| Compound | Symmetry | Functional | Result |
|---|---|---|---|
| Sr2Rh3AgBi4 | P-4m2 | r2SCAN+rVV10 | interband ε2 (3 eV) 7.5; interband ε2 (5 eV) 7.4 |
| orthorhombic ScPd6Zn5 | No. 65 | r²SCAN | interband ε2 (3 eV) 13; interband ε2 (5 eV) 6.9 |
| monoclinic Ca2MgPt2Ga3 | No. 8 | r²SCAN | interband ε2 (0.5 eV) 80; interband ε2 (0.75 eV) 42; interband ε2 (1 eV) 30; interband ε2 (1.25 eV) 23; interband ε2 (1.5 eV) 23; interband ε2 (2 eV) 10 |
| monoclinic Ir3PdGe4 | No. 6 | r²SCAN | interband ε2 (3 eV) 16; interband ε2 (5 eV) 12 |
| rhombohedral Sc8CAs3Se4 | No. 166 | r²SCAN | interband ε2 (3 eV) 7.5; interband ε2 (5 eV) 9.6 |
| GdBi | Fm-3m | r2SCAN+rVV10 | interband ε2 (3 eV) 12; interband ε2 (5 eV) 10 |
| rhombohedral LaMgAu4Ga2 | No. 166 | r²SCAN | interband ε2 (0.5 eV) 85; interband ε2 (0.75 eV) 63; interband ε2 (1 eV) 53; interband ε2 (1.25 eV) 35; interband ε2 (1.5 eV) 21; interband ε2 (2 eV) 15 |
| hexagonal ThPtGa | No. 189 | r²SCAN | interband ε2 (3 eV) 14; interband ε2 (5 eV) 13 |
| CaNi | Pnma | r²SCAN | interband ε2 (3 eV) 9.7; interband ε2 (5 eV) 2.9 |
| orthorhombic Ni2Cu3Zn3 | No. 47 | r²SCAN | interband ε2 (0.5 eV) 81; interband ε2 (0.75 eV) 38; interband ε2 (1 eV) 22; interband ε2 (1.25 eV) 16; interband ε2 (1.5 eV) 14; interband ε2 (2 eV) 20 |
| tetragonal Ti3CoNi2 | No. 123 | r²SCAN | interband ε2 (3 eV) 23; interband ε2 (5 eV) 12 |
| cubic YScAgAl | No. 216 | r²SCAN | interband ε2 (3 eV) 10; interband ε2 (5 eV) 7.2 |
| SrCu2Ge | P63/mmc | r²SCAN | interband ε2 (0.5 eV) 24; interband ε2 (0.75 eV) 15; interband ε2 (1 eV) 17; interband ε2 (1.25 eV) 15; interband ε2 (1.5 eV) 12; interband ε2 (2 eV) 12 |
| cubic ScNiRuIn | No. 216 | r²SCAN | interband ε2 (3 eV) 13; interband ε2 (5 eV) 8.4 |
| orthorhombic SrMg5Zn2 | No. 71 | r²SCAN | interband ε2 (3 eV) 7.1; interband ε2 (5 eV) 1.5 |
| orthorhombic TiNbMo6 | No. 38 | r²SCAN | interband ε2 (3 eV) 20; interband ε2 (5 eV) 19 |